First-principles data

We ran DFT-r2SCAN on an As dangling bond (backed by two Ga and one As) with added F near the interface of Al2O3 on As-terminated GaAs(001) (1.2 Å into the GaAs from interface 2, the lower As-terminated (001) face of GaAs against Al2O3) (remark: one site in one model; one charge is only metastable; a lower structure may be missing; the passivant doesn't stay bonded at the defect; the defect moves or rebonds away from this site; its depth differs with its charge; the same calculation in HSE06 missed its lab check) and found that its E$_t$ − E$_v$ (-1/-2), GaAs is -0.36 eV.